Computed values

We ran PET-OMat-S (machine-learned potential) on InV₄C₂As (space group P6̄m2, no. 187) and found that its G_Hill is 106.3 GPa, its VRH Young's modulus is 261.2 GPa, its C11 is 283.8 GPa, its C12 is 88.01 GPa, its C13 is 101.7 GPa and its C33 is 295.8 GPa. We ran PET-OMAD-S (machine-learned potential) on CaPtGe (space group Imm2) and found that its lowest zone-center optical phonon frequency (negative if imaginary) is 73.57 cm^-1. When the (110) GaCr₂V₂Se₈ surface (space group Imm2, no. 44) (d_slab = 10.1 Å) is calculated with r2SCAN+rVV10 (remark: doubtful: the cells may differ in a second way, such as a distortion that only some of them made, so their differences needn't come from the stated change), the calculated E_g is 0.29 eV. We ran r2SCAN on Ge substituting for Al in AlVO4 (space group F-43m) (12.5% Ge) and found that its a-axis length is 7.964 Å, its avg. dopant–NN distance (4 neighbors) is 1.725 Å and its lattice volume change on a per-atom basis is 0.528 %. We ran r2SCAN on Ca3Pd2Sn3 (space group C2/m) and found that its mean atomic volume is 25.0 A^3/atom. We ran HSE06 on the (010) In₂PdPt₂Zr₃Mg surface (space group Amm2, no. 38) (d_slab = 13.1 Å) and found that its work function φ is 4.09 eV. When the point defect Mo_Fe (next to 8 Fe) in Fe₉Mn₇ (space group Pm3̄m, no. 221) (substituted fraction x = 1/18) is calculated with PBEsol, the a-axis length is 5.576 Å, the avg. dopant–NN distance (8 neighbors) is 2.458 Å and the lattice volume change on a per-atom basis is 1.457 %. When the (110) Ba₂As surface (space group Fm3̄m, no. 225) (d_slab = 10.9 Å) is calculated with HSE06 (remark: doubtful: it includes the strain energy of another functional's geometry), the γ_surf is 0.44 J/m².